Computed values

zinc blende GaAs in F-43m, arsenic–gallium divacancy, charge -2, atom: Ga with 3 As at 2.51 to 2.63 Å and 1 Ga at 2.92 Å, 2.0 Å from the defect
functional: PBEsol ΔSCF on r2SCAN geometries
remark: such values missed their lab check, which had only other elements; one k-point can split like atoms by about 0.3 eV
Ga 2p core-level shift (CLS) referenced to the ideal bulk crystal: -0.55 eV

amorphous indium gallium zinc oxide with an atomic ratio of In:Ga:Zn = 2:1:3, O atom (neighbours In at 2.05 Å (which has 5 O), In at 2.07 Å (5 O), In at 2.23 Å (6 O); 2.62 Å from the defect) at an O vacancy (charge +1; the missing O was bonded to 3 In and 1 Zn; nearest metals Zn at 1.9 Å, In at 2.1 Å, In at 2.6 Å, In at 2.6 Å and In at 3.2 Å)
functional: DFT (r2SCAN)
remark: a learned potential made the glass; it may ionize in a larger cell; this form is never the stable one in HSE06
s-projected atomic spin population (PAW sphere): 0.003 electrons
p spin population ρ_p inside the atom's PAW sphere: 0.067 electrons

bare α-Al2O3(0001), ordered monolayer of the sulfonic acid C4H10O3S (R-SO3H → RSO3* + H*, R = butyl, H* on a surface anion), 2.56 molecules per nm², 1 per cell
functional: r2SCAN+rVV10 on rev-vdW-DF2 geometries
remark: not checked against measurements
monolayer formation energy per molecule from the uncoated substrate and the vapor (negative values favorable): -3.39 eV

the reaction Mo(CH2CHCH2)Cp(CO)2* → Mo(CH2CHCH2)(CO)2* + (Cp)* on Mo(110) precovered with 2.9 CH2CHCH2 per nm², 1.75 nm² cell
functional: optB88-vdW//rev-vdW-DF2
remark: the same calculation in rev-vdW-DF2 missed its lab check on clean surfaces' barriers; the layer rearranges into a higher form than its reference, and a lower one may exist; the search may have missed a lower arrangement of the layer; a lower path may have been missed; only an estimate, as no saddle converged; DFT didn't follow the whole path
transition-state energy referenced to the vapour-phase reactant: 0.54 eV

Al on Ta's site in amorphous Ir45Ta55, mean over sites
functional: DFT (r2SCAN)
remark: not checked against measurements; a learned potential made the glass; only 2 sites gave a value
site-substitution energy against elemental bulk Al and Ta: -0.57 eV

α-quartz SiO2(0001) with 9.7 geminal silanols per nm², etch step (*O)2SiF(OH) + H2O(g) → (*O)SiF(OH)2 + *OH (H2O breaking the Si-O back bond), 1.44 nm² cell
functional: ωB97M-V//r2SCAN+rVV10
remark: r2SCAN+rVV10 missed its lab check on barriers; a higher saddle may lie on the way
energy barrier from the adsorbed state: 1.62 eV
TS energy relative to separated reactants: 1.10 eV
transition-state energy relative to the final state, E_TS − E_FS: 1.17 eV

amorphous indium gallium zinc oxide with an atomic ratio of In:Ga:Zn = 2:1:2, O atom (neighbours Zn at 2.00 Å (which has 4 O), Zn at 2.03 Å (4 O), In at 2.08 Å (4 O), In at 2.20 Å (5 O); 2.93 Å from the defect) at an O vacancy (charge 0; the missing O was bonded to 2 In and 2 Zn; nearest metals Zn at 1.8 Å, In at 1.9 Å, Zn at 2.2 Å, In at 2.5 Å and In at 2.9 Å), 1 eV broadening, energy scale calibrated to ZnO's measured peak
functional: LAK with a full core hole on r2SCAN geometries
remark: such values missed their lab check; a learned potential made the glass; it may ionize in a larger cell
photon energy at which the O K-edge absorption cross section first reaches 0.25 Mb: 531.81 eV
centroid energy of the O K-edge absorption spectrum between 528 and 548 eV: 538.55 eV
oxygen K-edge absorption peak energy (1st of 5 peaks): 533.2 eV
E_peak (O K-edge XAS, 2nd of 5 peaks): 535.8 eV
hν at O K-edge XAS peak 3 of 5: 539.7 eV
energy of the 4th of 5 peaks in the oxygen K-edge X-ray absorption spectrum: 543.0 eV

clean Ru(0001), reaction Ru(chd)(CO)3 → Ru(chd)(CO)3* (between the inhibitors; Ru(chd)(CO)3 = tricarbonyl(1,3-cyclohexadiene)ruthenium) at a full inhibitor layer of pyridine (bound by pyridine → pyridine*; 2.5 per nm²), 1.57 nm² cell, gas at 10 Pa
functional: transition-state theory on r2SCAN+rVV10
remark: not checked against measurements; from a constrained structure, not a true saddle; the inhibitors move aside, over an unknown barrier; the top may be a constrained point on the way into the layer; with estimated vibrations
log10(net TOF / s⁻¹) at 150 °C, without competing reactions: -8.1
log10(net TOF / s⁻¹) at 250 °C, without competing reactions: -7.2
log10(net TOF / s⁻¹) at 350 °C, without competing reactions: -6.6